DFT results

At the SCAN level, a C dopant on a N site in Sc3NSe3 (P-62m) (25% C doping) shows a density of states within about 0.4 eV of the Fermi energy of 0.135 states/eV per atom.
At the DFT-LDA level, a S dopant on a Te site in MnTe2 (Pa-3) (1 out of 16) shows a density of states within about 0.4 eV of the Fermi energy of 0.912 states/eV per atom, a spin polarisation near the Fermi level of -75.77 %, a net spin magnetization integrated over the cell of 8.358 μB and a maximum local spin moment of 1.471 μB.
According to DFT-LDA, a Ga dopant on a Sn site in SnGe (P63mc) (1 out of 18) has a density of states within about 0.4 eV of the Fermi energy of 0.110 states/eV per atom.
At the r2SCAN+rVV10 level, a Nb dopant on a Hf site in Hf2Au (I4/mmm) (25% Nb doping) shows a density of states within about 0.4 eV of the Fermi energy of 0.732 states/eV per atom.
According to DFT-LDA, Sr2RuHfO6 (I4/m) (remark: doubtful: the average over energy may be far from the value at the Fermi level itself, and can even change the other way) has a density of states within about 0.4 eV of the Fermi energy of 0.349 states/eV per atom and a spin polarisation near the Fermi level of -39.90 %.
At the DFT (r2SCAN) level, Mn substituting for Ni in Co3Ni2Si10 (P-1) (1 in 4) shows a density of states within about 0.4 eV of the Fermi energy of 0.316 states/eV per atom.
According to TPSS, NbTiS4 (Pmn21) has a density of states within about 0.4 eV of the Fermi energy of 0.444 states/eV per atom.
At the DFT-LDA level, a Sb dopant on a Se site (next to 1 Pt and 2 Sn) in SnPtSe4 (P2/m) (1 out of 16) shows a density of states within about 0.4 eV of the Fermi energy of 0.263 states/eV per atom.
According to DFT (r2SCAN), a neutral vacant N site (next to 2 Hf, 2 Nb and 2 Zr) in Hf2Zr3NbN6 (P2/m) (supercell of 24 atoms) has a density of states within about 0.4 eV of the Fermi energy of 0.310 states/eV per atom.
According to optB88-vdW, TaNbC2 (P-6m2) (remark: doubtful) has a density of states within about 0.4 eV of the Fermi energy of 0.394 states/eV per atom.
According to DFT (PBEsol), Zr4Nb2C3N3 (P-3m1) has a density of states within about 0.4 eV of the Fermi energy of 0.296 states/eV per atom.
At the DFT (r2SCAN) level, a La dopant on an Y site in YBr (P-3m1) (5.56% La doping) (remark: doubtful: the cells may differ in a second way, such as a distortion that only some of them made, so their differences needn't come from the stated change) shows a density of states within about 0.4 eV of the Fermi energy of 0.876 states/eV per atom.
In the lab, Mn0.50Zn0.50 (alloy, β1, CsCl type, Pm-3m) shows an ordered moment of 3.4 μB (for Mn, canted, total Mn moment, neutron diffraction). According to r2SCAN+rVV10, B2 MnZn (Pm-3m) has a density of states within about 0.4 eV of the Fermi energy of 0.390 states/eV per atom and a maximum local spin moment of 3.775 μB.
According to optB88-vdW, Ta4GeC3 (P-43m) has a density of states within about 0.4 eV of the Fermi energy of 0.427 states/eV per atom.
At the rev-vdW-DF2 level, a neutral vacant Se site in CdI2-type PtSe2 (supercell of 27 atoms) shows a density of states within about 0.4 eV of the Fermi energy of 0.319 states/eV per atom.
At the DFT-LDA level, P substituting for Se in TaMoSe2Te2 (P-6m2) (12.5% P) (remark: doubtful) shows a density of states within about 0.4 eV of the Fermi energy of 0.534 states/eV per atom.
At the DFT (PBEsol) level, neutral antisite W on the Nb sublattice in NbW4 (I4/mmm) (supercell of 25 atoms) shows a density of states within about 0.4 eV of the Fermi energy of 0.413 states/eV per atom.
At the DFT (PBE) level, LaNi2Ge2 (Fmmm) (remark: doubtful) shows a density of states within about 0.4 eV of the Fermi energy of 0.757 states/eV per atom.
According to PBE+D4, In3AlN3Sb (Pmm2) has a density of states within about 0.4 eV of the Fermi energy of 0.146 states/eV per atom.
According to DFT (r2SCAN), a neutral vacant Te site (site 1 of 2) in Zr3Se4Te2 (P3m1) (supercell of 36 atoms) (remark: doubtful) has a density of states within about 0.4 eV of the Fermi energy of 0.292 states/eV per atom.
At the DFT-LDA level, neutral interstitial O in CuIn2O4 (Fd-3m) (supercell of 28 atoms) (remark: doubtful) shows a density of states within about 0.4 eV of the Fermi energy of 0.456 states/eV per atom and a spin polarisation near the Fermi level of -36.40 %.
According to DFT-LDA, Sb substituting for Sn (next to 2 Ge and 2 Sn) in Sn3Ge7 (Cm) (16.7% Sb) has a density of states within about 0.4 eV of the Fermi energy of 0.157 states/eV per atom.
According to DFT (PBEsol), WSiC2 (P3m1) ((0001) biaxial strain ε∥ = -0.5%, ordered-cell indexing) has a density of states within about 0.4 eV of the Fermi energy of 0.336 states/eV per atom.
According to r2SCAN+rVV10, HfTiSSe3 (Pm) has a density of states within about 0.4 eV of the Fermi energy of 0.162 states/eV per atom.
According to GFN1-xTB (tight binding), P substituting for C in CSi3 (R-3m) (1 in 8) has a density of states within about 0.4 eV of the Fermi energy of 0.141 states/eV per atom.
At the rev-vdW-DF2 level, an Al dopant on a Ge site in WGeSi (I4mm) (20% Al doping) (remark: doubtful: the average over energy may be far from the value at the Fermi level itself, and can even change the other way) shows a density of states within about 0.4 eV of the Fermi energy of 0.229 states/eV per atom.
According to DFT (r2SCAN), Co3Ni3Cd2N2 (Pmmm) has a density of states within about 0.4 eV of the Fermi energy of 0.517 states/eV per atom, a spin polarisation near the Fermi level of -55.91 % and a maximum local spin moment of 1.357 μB.
At the optB88-vdW level, MgZnSe2 (P4/mmm) (remark: doubtful) shows a density of states within about 0.4 eV of the Fermi energy of 0.133 states/eV per atom.
At the DFT (PBEsol) level, Fe6CoPtPd2Ni2 (Cm) shows a density of states within about 0.4 eV of the Fermi energy of 0.839 states/eV per atom, a spin polarisation near the Fermi level of -40.27 %, a maximum local spin moment of 2.802 μB and an E_mix (ref. Fe3PtPdNi and Fe3CoPdNi, both Amm2) of 5.478 meV/atom.
According to DFT (PBE), a Bi dopant on a Nb site (next to 6 N) in TaNb2CN2 (P3m1) (25% Bi doping) has a density of states within about 0.4 eV of the Fermi energy of 0.494 states/eV per atom.
At the optB88-vdW level, WNbSeSTe2 (P3m1) (remark: doubtful: the average over energy may be far from the value at the Fermi level itself, and can even change the other way) shows a density of states within about 0.4 eV of the Fermi energy of 0.456 states/eV per atom.
According to DFT (r2SCAN), Na5C3N6 (Im-3m) (remark: doubtful: the average over energy may be far from the value at the Fermi level itself, and can even change the other way) has a density of states within about 0.4 eV of the Fermi energy of 0.360 states/eV per atom.